compound  case  functional  remark  surface binding energy of the solute relative to a substitutional site in bulk Cu, negative for binding, at the most stable site on either fracture surface [eV]
Ni dopant at the fcc-Cu Σ7(111) twist GB  Γ = 1/1.16 atoms/nm²  r²SCAN  not checked against measurements  0.03